Q: What does r²SCAN+U give for triclinic copper nickel hafnium oxide CuNiHfO₄ in No. 1?
A: The average volume per atom is 11.0 Å3/atom.

Q: What does r²SCAN give for tetragonal WNi intermetallic in No. 123?
A: The average volume per atom is 13.1 Å3/atom.

Task: estimate the r²SCAN result for tetragonal copper zinc beryllium oxide Cu₂₀Zn₃Be₇O₄₀ in No. 119.
Answer: average volume per atom 9.1 Å3/atom

Q: What does r²SCAN give for PdInF5 in P21/c?
A: The average volume per atom is 12.5 Å3/atom.

Task: estimate the GGA-PBEsol result for monoclinic titanium tantalum carbide TiTa₃C in No. 11.
Answer: average volume per atom 15.0 Å3/atom

Task: estimate the r²SCAN result for Ni2RhPd2 in R-3m.
Answer: average volume per atom 13.3 Å3/atom

Q: What does r²SCAN+rVV10 give for monoclinic CoSb₂ in No. 14?
A: The average volume per atom is 19.8 Å3/atom.

Task: estimate the r²SCAN result for LaCrMoN4 in Imm2.
Answer: average volume per atom 12.3 Å3/atom

Task: estimate the r²SCAN result for orthorhombic barium calcium platinum arsenide BaCaPtAs₂ in No. 36.
Answer: average volume per atom 25.6 Å3/atom

Q: What does r²SCAN+U give for orthorhombic VRu₂O₄F₂ in No. 65?
A: The average volume per atom is 10.9 Å3/atom.

Q: What does r²SCAN+rVV10 give for rhombohedral Rh₂OS₂ in No. 166?
A: The average volume per atom is 14.6 Å3/atom.

Task: estimate the r²SCAN+rVV10 result for SbPSe4 in C2/m.
Answer: average volume per atom 27.8 Å3/atom

Task: estimate the r²SCAN result for monoclinic yttrium rhodium titanium oxide YRhTiO₅ in No. 15.
Answer: average volume per atom 12.4 Å3/atom

Task: estimate the r²SCAN result for In9B in P21/m.
Answer: average volume per atom 24.6 Å3/atom

Q: What does r²SCAN give for Bi2CrSbS6 in P21/m?
A: The average volume per atom is 24.2 Å3/atom.

Q: What does r²SCAN give for hexagonal titanium mercury carbide Ti₃HgC₂ in No. 194?
A: The average volume per atom is 13.2 Å3/atom.

Task: estimate the r²SCAN result for rhombohedral magnesium gallium zirconium nitride MgGaZrN₃ in No. 160.
Answer: average volume per atom 11.6 Å3/atom

Q: What does HSE give for orthorhombic barium magnesium telluride BaMgTe₂ in No. 43?
A: The average volume per atom is 38.0 Å3/atom.

Q: What does r²SCAN+U give for triclinic cobalt iridium oxide CoIrO₃ in No. 2?
A: The average volume per atom is 10.6 Å3/atom.

Q: What does r²SCAN+rVV10 give for NbAsS5 in P-1?
A: The average volume per atom is 21.8 Å3/atom.

Task: estimate the r²SCAN result for tetragonal SiTe₂ in No. 122.
Answer: average volume per atom 34.6 Å3/atom

Q: What does r²SCAN+rVV10 give for monoclinic CuAg₂PO₄ in No. 14?
A: The average volume per atom is 12.3 Å3/atom.

Task: estimate the r²SCAN+rVV10 result for Zn3CoTe5 in P3.
Answer: average volume per atom 26.8 Å3/atom

Task: estimate the r²SCAN result for monoclinic ordered In₀.₅Ga₀.₅O in No. 11.
Answer: average volume per atom 14.2 Å3/atom

Task: estimate the r²SCAN+U result for triclinic manganese hafnium tungsten oxide Mn₂HfWO₆ in No. 1.
Answer: average volume per atom 12.0 Å3/atom

Task: estimate the r²SCAN+U result for triclinic calcium titanium oxide CaTi₄O₈ in No. 2.
Answer: average volume per atom 13.3 Å3/atom

Q: What does r²SCAN+rVV10 give for tetragonal XeBr₂ in No. 83?
A: The average volume per atom is 44.2 Å3/atom.

Q: What does r²SCAN give for tetragonal calcium scandium aluminum antimonide Ca₃ScAlSb₄ in No. 76?
A: The average volume per atom is 29.4 Å3/atom.

Task: estimate the HSE result for La2FeMoO6 in P21/c.
Answer: average volume per atom 12.6 Å3/atom

Task: estimate the HSE result for monoclinic Li₉Fe₆VP₈O₃₂ in No. 6.
Answer: average volume per atom 10.3 Å3/atom

Q: What does r²SCAN give for NaLi2TlCd4Co2S8 in P-3m1?
A: The average volume per atom is 22.0 Å3/atom.

Q: What does r²SCAN+rVV10 give for Cu2Zn3S4 in P63/mmc?
A: The average volume per atom is 17.8 Å3/atom.